Calculated properties

With PBE+D3(BJ), we obtain for a sheet of AlBN2 (remark: doubtful: it includes the strain energy of another functional's geometry) an energy of mixing from BN and AlN as such sheets of 291.4 meV/atom.